We ran PET-OMat-S (machine-learned potential) on Nb2Mo3Al (R-3m) and found that its bulk modulus is 194 GPa.

We ran PBEsol on Fr2Ag3Au3S4 (P-1) and found that its bulk modulus is 12 GPa.

We ran PBEsol on ordered Mg0.25Cd0.75Se0.25Te0.5S0.25 (Pm) and found that its bulk modulus is 46 GPa.

We ran PET-OMAD-S (machine-learned potential) on ordered LiTe0.5S1.5 (Cc) and found that its bulk modulus is 33 GPa.

When AgBSeS (Cc) is calculated with PBEsol, the bulk modulus is 28 GPa.

We ran PBEsol on InGaAl3Sb5 (R3m) and found that its bulk modulus is 51 GPa.

When In2CdF4 (I4/mmm) is calculated with r²SCAN+rVV10, the bulk modulus is 45 GPa.

When W2RuPt (P4/mmm) is calculated with PET-OMAD-S (machine-learned potential), the bulk modulus is 305 GPa.

When Ti4Pt4In2BiSb (I-4) is calculated with PET-MAD-S 1.6+D3(BJ) (machine-learned potential), the bulk modulus is 133 GPa.

We ran PET-OMat-S (machine-learned potential) on LiSbTe2 (R-3m) and found that its bulk modulus is 33 GPa.

We ran PBEsol on FeRu2Al (R-3m) and found that its bulk modulus is 240 GPa.

When TaPtS3Se (P3m1) is calculated with HSE06+D3(BJ) (remark: doubtful: the cell is unstable against strain in DFT), the bulk modulus is 60 GPa.

When Al3BP3As (Pmm2) is calculated with MACE-MPA-0 (machine-learned potential), the bulk modulus is 89 GPa.

When NbW3S2Se6 (P3m1) is calculated with rVV10, the bulk modulus is 52 GPa.

We ran PET-OMat-S (machine-learned potential) on ordered Co2Al2Si0.5Ge0.5 (C2/m) and found that its bulk modulus is 150 GPa.

When ordered CsNa1.5Li0.5Sb0.5As0.5 (Pm) is calculated with LDA, the bulk modulus is 16 GPa.

We ran PET-OMat-S (machine-learned potential) on Nb3VAu4 (I4/mmm) and found that its bulk modulus is 154 GPa.

When AlB2-type ScZn2 is calculated with PET-MAD-S 1.6 (machine-learned potential), the bulk modulus is 75 GPa.

When Mg3Y3Zn2Al (P-62m) is calculated with HSE06, the bulk modulus is 56 GPa.

We ran PBEsol on ordered Cd0.25Zn0.75Se0.5S0.25Te0.25 (Cm) and found that its bulk modulus is 59 GPa.

We ran MACE-MPA-0 (machine-learned potential) on BaCa8As2P4 (P1) and found that its bulk modulus is 40 GPa.

When ordered Hf0.75Zr0.25AuAl (Imm2) is calculated with PBEsol (remark: doubtful: it relaxed to a cell whose proportions differ from the given one's by over 8%), the bulk modulus is 142 GPa.

We ran PET-OMat-S (machine-learned potential) on ordered Mg0.25Hg0.75S (P3m1) and found that its bulk modulus is 50 GPa.

When Ti3Zn2Si (P4/mmm) is calculated with SevenNet-0 (machine-learned potential), the bulk modulus is 102 GPa.

When YSc3Ga2N6 (P2/m) is calculated with SevenNet-0+D3(BJ) (machine-learned potential), the bulk modulus is 220 GPa.

When Ba2CaPbSe4 (P2/m) is calculated with PBEsol, the bulk modulus is 46 GPa.

When CsCd2 (Imma) is calculated with PBEsol, the bulk modulus is 15 GPa.

When Ga4BP5 (I-4m2) is calculated with PET-MAD-S 1.6 (machine-learned potential), the bulk modulus is 92 GPa.

We ran EAM (force field) on FeCu5Pt2 (I4/mmm) (remark: not the ground state) and found that its bulk modulus is 160 GPa.

When Zn2Al2Se5 (P-3m1) is calculated with rVV10, the bulk modulus is 42 GPa.

When CuGeNO (Pmc21) is calculated with PBEsol, the bulk modulus is 75 GPa.

When ordered CsSrSb0.5As0.5 (P4mm) is calculated with PET-OMAD-S (machine-learned potential), the bulk modulus is 17 GPa.